{"compound": "rhombohedral BiFeO3", "space_group": "R3c", "system": "at 2.5 GPa", "method": "DFT-PBEsol", "largest spin moment on one atom [μB]": 3.672, "observed": "BiFeO3 (perovskite, R3c) at ambient pressure: ordered moment = 3.7 μB (for Fe, neutron diffraction)"}
{"compound": "cubic double perovskite Cs2AgInBr6", "method": "DFT-PBE", "remark": "doubtful: the gap is so narrow that the bands may be inverted", "mean electron effective mass [m_e]": 0.17}
{"compound": "CrNiSb", "space_group": "P-62m, no. 189", "system": "+0.5% (0001) biaxial strain", "method": "DFT-PBEsol", "strain normal to the (0001) plane [%]": -0.624}
{"compound": "TaWN2", "space_group": "Pmm2, no. 25", "system": "+1.5% (100) biaxial strain", "method": "PET-OMat-S (machine-learned potential)", "energy relative to the unstrained cell [meV/atom]": 10.51, "mean in-plane stress, positive in tension [GPa]": 10.16}
{"compound": "TiNbCo3Al3", "space_group": "P-4m2, no. 115", "method": "PET-OMat-S (machine-learned potential)", "formation energy [eV/atom]": -0.28}
{"compound": "In4AlP2Sb3", "space_group": "Imm2", "system": "+1% biaxial strain in the (001) plane, other dimensions held", "method": "MACE-MPA-0 (machine-learned potential)", "energy relative to the unstrained cell [meV/atom]": 2.114, "mean in-plane stress, positive in tension [GPa]": 1.089}
{"compound": "Hg2PbS2Se", "space_group": "I-4m2", "method": "PBE+D3(BJ)", "hole mass (harmonic mean over directions) [m_e]": 0.388}
{"compound": "V2TaMoO8", "space_group": "Cmmm, no. 65", "method": "SevenNet-0 (machine-learned potential)", "volume [Å³/atom]": 11.3}
{"compound": "CsPbI3", "space_group": "Pm-3m", "system": "on the lattice of CsPbBr3", "method": "DFT-PBE", "mean distance to the nearest neighbour [Å]": 3.254, "mean distance from the I site to its 2 nearest neighbours [Å]": 3.005}
{"compound": "ReTe2", "system": "sheet", "method": "PW91", "density of states within about 0.2 eV of the Fermi level [states/eV per atom]": 0.668}
{"compound": "Mg2STe", "space_group": "P3m1, no. 156", "method": "GLLB-SC", "calculated smallest direct gap [eV]": 3.180}
{"compound": "Cd2ZnS3", "space_group": "P3m1, no. 156", "method": "Stillinger-Weber (force field)", "shear modulus (Hill average) [GPa]": 40.11, "Young's modulus (Hill average) [GPa]": 101.8, "elastic constant C11 [GPa]": 133.5, "elastic constant C12 [GPa]": 45.32, "elastic constant C13 [GPa]": 42.75, "elastic constant C33 [GPa]": 133.5}